Simulation summary

1. UCoGa intermetallic in P-62m, No. 189: PBEsol DOS within ~0.2 eV of E_F 1.414 states/eV per atom, spin polarisation near the Fermi level 49.08 %, maximum atom-resolved spin moment 1.031 μ_B